DFT results

L12 Al<sub>3</sub>Sc Σ5 (210)[001] STGB containing Zn substituted for Sc (0.89 solutes per nm² of boundary) was studied in DFT-PBEsol (remark: not checked against measurements), where its ΔE<sub>seg</sub>, most stable site, referenced to the like site in bulk Al<sub>3</sub>Sc (negative for binding) equals -0.85 eV.